Calculated properties

C in Fd-3m, mercury on a lattice site, charge -1, spin 1/2, about C3v symmetry, nucleus: C with 3 C at 1.49 Å and 1 Hg at 1.96 Å, with the most spin; HSE06; ¹³C isotropic hyperfine parameter a_iso: 68.2 MHz; anisotropic ¹³C HFC A_aniso (A∥ = A_iso + 2A_aniso): 52.7 MHz; Voronoi spin population of the atom: 0.421 electrons; integrated s spin density inside the atomic PAW sphere: 0.019 electrons; integrated p spin density inside the atomic PAW sphere: 0.285 electrons
4H-SiC, carbon-site fluorine adjacent to silicon-site boron, 4H polytype, charge +1, spin 1/2, on the hexagonal site of Si and the quasi-cubic site of C, about C1 symmetry, nucleus: C with 4 Si at 1.88 to 1.89 Å, 4.59 Å from the atom with the most spin; r2SCAN on HSE06 geometries (remark: this charge is never the stable one; in a test radical the isotropic part was over 25% off the all-electron value); ¹³C isotropic hyperfine parameter a_iso: 19.1 MHz; anisotropic ¹³C HFC A_aniso (A∥ = A_iso + 2A_aniso): 1.34 MHz